DFT results

With r²SCAN+U, we obtain for AcCoIrO6 (space group P312) an EFG V_zz (O) of 5.67 ×10²¹ V/m², an O-site field-gradient asymmetry parameter of 0.90, an absolute value of the nuclear quadrupole coupling constant of oxygen of 3.51 MHz and a highest NQR transition frequency for O of 0.943 MHz.
Calculations on tetragonal Rh2FeSi (space group P4/mmm) with r²SCAN yield an EFG V_zz (Rh) of 0.70 ×10²¹ V/m², a Rh-site field-gradient asymmetry parameter of 0.00, an EFG V_zz (Fe) of 3.17 ×10²¹ V/m², a Fe-site field-gradient asymmetry parameter of 0.00, an EFG V_zz (Si) of -1.96 ×10²¹ V/m² and a Si-site field-gradient asymmetry parameter of 0.00.
With r²SCAN+U+rVV10, we obtain for LiIn2CrBr6 (space group P21/c) an EFG V_zz (Li) of 0.027 ×10²¹ V/m², a Li-site field-gradient asymmetry parameter of 0.21, an absolute value of the nuclear quadrupole coupling constant of lithium of 0.026 MHz, a highest NQR transition frequency for Li of 0.013 MHz, an EFG V_zz (In) of 1.87 ×10²¹ V/m² and an In-site field-gradient asymmetry parameter of 0.65.
Calculations on orthorhombic Th2O(PO4)2 (space group Cmce) with r²SCAN yield an EFG V_zz (Th) of -25.0 ×10²¹ V/m², a Th-site field-gradient asymmetry parameter of 0.16, an absolute value of the nuclear quadrupole coupling constant of thorium of 1879 MHz, a highest NQR transition frequency for Th of 561 MHz, an EFG V_zz (P) of 2.16 ×10²¹ V/m² and a P-site field-gradient asymmetry parameter of 0.63.
Calculations on monoclinic LiVHP3O10 (space group P2/c) with r²SCAN+U yield an EFG V_zz (Li) of -0.158 ×10²¹ V/m², a Li-site field-gradient asymmetry parameter of 0.85, an absolute value of the nuclear quadrupole coupling constant of lithium of 0.153 MHz, a highest NQR transition frequency for Li of 0.085 MHz, an EFG V_zz (V) of -7.24 ×10²¹ V/m² and a V-site field-gradient asymmetry parameter of 0.16.
With r²SCAN, we obtain for tetragonal Y2Ir5InGa2 (space group P4/mbm) an EFG V_zz (Y) of -3.63 ×10²¹ V/m², an Y-site field-gradient asymmetry parameter of 0.05, an EFG V_zz (In) of 1.07 ×10²¹ V/m², an In-site field-gradient asymmetry parameter of 0.00, an absolute value of the nuclear quadrupole coupling constant of indium of 20.0 MHz and a highest NQR transition frequency for In of 3.33 MHz.
With r²SCAN, we obtain for hexagonal Ta5Al3B (space group P63/mcm) an EFG V_zz (Al) of -2.46 ×10²¹ V/m², an Al-site field-gradient asymmetry parameter of 0.66, an absolute value of the nuclear quadrupole coupling constant of aluminum of 8.71 MHz, a highest NQR transition frequency for Al of 2.44 MHz, an EFG V_zz (B) of 0.56 ×10²¹ V/m² and a B-site field-gradient asymmetry parameter of 0.00.
With r²SCAN+rVV10, we obtain for monoclinic Cs3CeBi2S6 (space group C2/m) an EFG V_zz (Bi) of -1.38 ×10²¹ V/m², a Bi-site field-gradient asymmetry parameter of 0.03, an absolute value of the nuclear quadrupole coupling constant of bismuth of 14.1 MHz and a highest NQR transition frequency for Bi of 2.35 MHz.
With r²SCAN, we obtain for triclinic YbMoO4Cl (space group P-1) an EFG V_zz (Mo) of 3.31 ×10²¹ V/m², a Mo-site field-gradient asymmetry parameter of 0.74, an absolute value of the nuclear quadrupole coupling constant of molybdenum of 1.76 MHz, a highest NQR transition frequency for Mo of 0.487 MHz, an EFG V_zz (Cl) of -4.62 ×10²¹ V/m² and a Cl-site field-gradient asymmetry parameter of 0.67.
Calculations on tetragonal Sr2Zn4SnGe3 (space group P-4m2) with r²SCAN yield an EFG V_zz (Sr) of 2.41 ×10²¹ V/m², a Sr-site field-gradient asymmetry parameter of 0.12, an absolute value of the nuclear quadrupole coupling constant of strontium of 17.8 MHz, a highest NQR transition frequency for Sr of 2.96 MHz, an EFG V_zz (Sn) of -18.0 ×10²¹ V/m² and a Sn-site field-gradient asymmetry parameter of 0.00.
With r²SCAN+U, we obtain for CaSnVF6 (space group P-31c) an EFG V_zz (V) of 0.47 ×10²¹ V/m², a V-site field-gradient asymmetry parameter of 0.00, an absolute value of the nuclear quadrupole coupling constant of vanadium of 0.590 MHz, a highest NQR transition frequency for V of 0.126 MHz, an EFG V_zz (F) of 4.74 ×10²¹ V/m² and a F-site field-gradient asymmetry parameter of 0.79.
With r²SCAN+rVV10, we obtain for KY3Ag2Se6 (space group C2/m) an EFG V_zz (K) of 1.38 ×10²¹ V/m², a K-site field-gradient asymmetry parameter of 0.43, an absolute value of the nuclear quadrupole coupling constant of potassium of 2.01 MHz, a highest NQR transition frequency for K of 1.04 MHz, an EFG V_zz (Ag) of 1.76 ×10²¹ V/m² and an Ag-site field-gradient asymmetry parameter of 0.01.
With r²SCAN+rVV10, we obtain for monoclinic Ba2Pt2Sb (space group C2/c) an EFG V_zz (Ba) of 11.3 ×10²¹ V/m², a Ba-site field-gradient asymmetry parameter of 0.99, an absolute value of the nuclear quadrupole coupling constant of barium of 64.4 MHz, a highest NQR transition frequency for Ba of 37.1 MHz, an EFG V_zz (Sb) of 18.1 ×10²¹ V/m² and a Sb-site field-gradient asymmetry parameter of 0.60.
Calculations on trigonal CaZnO2 (space group P3121) with r²SCAN yield an EFG V_zz (Ca) of 4.13 ×10²¹ V/m², a Ca-site field-gradient asymmetry parameter of 0.65, an absolute value of the nuclear quadrupole coupling constant of calcium of 4.07 MHz, a highest NQR transition frequency for Ca of 0.834 MHz, an EFG V_zz (Zn) of -5.47 ×10²¹ V/m² and a Zn-site field-gradient asymmetry parameter of 0.64.
Calculations on VPO4·2H2O (space group P21/c) with r²SCAN+U yield an EFG V_zz (V) of -8.24 ×10²¹ V/m², a V-site field-gradient asymmetry parameter of 0.20, an absolute value of the nuclear quadrupole coupling constant of vanadium of 10.4 MHz, a highest NQR transition frequency for V of 2.21 MHz, an EFG V_zz (P) of 0.58 ×10²¹ V/m² and a P-site field-gradient asymmetry parameter of 0.73.
Calculations on trigonal Yb3Rh2H12 (space group P-3m1) with r²SCAN yield an EFG V_zz (Rh) of 0.53 ×10²¹ V/m² and a Rh-site field-gradient asymmetry parameter of 0.00.